Calculated properties

## grain-boundary Cr in bcc Mo, S3 (111)[11̄0] symmetric tilt boundary, one solute per 0.69 nm² of GB, occupying the Mo site that is most compressed
r²SCAN results
remark: this method missed its lab check
solute binding energy relative to a substitutional site in bulk Mo, negative if bound: -0.66 eV